First-principles data

According to r²SCAN+rVV10//rev-vdW-DF2, the reaction HN(CH3)2* → CH3NHCH2* + H* on Mo(110) (remark: not checked against measurements) has a reaction energy (each species adsorbed separately) of -0.76 eV.
According to r²SCAN+rVV10, the reaction Ru(dmbd)(CO)3 → Ru(dmbd)(CO)2* + CO* (Ru(dmbd)(CO)3 = tricarbonyl(2,3-dimethylbutadiene)ruthenium) at a full inhibitor layer of pyridine (bound by pyridine → C5H4N* + ½ H2; 4.7 per nm²), less one molecule per cell, on bare Cu(111) (1.48 nm² cell) (remark: not checked against measurements) has a reaction energy (from the separated reactants to the adsorbed products) of -0.37 eV.